Computed values

substitutional In on the Ti site in amorphous Ti38B25N37, mean over sites | r2SCAN (remark: not checked against measurements; a learned potential made the glass; other atoms move most in some hops; some hops end in hardly any well; only 2 sites gave a value; sites were chosen for an easy hop of the host's atom) | barrier to hop into a neighbouring Ti vacancy 0.92 eV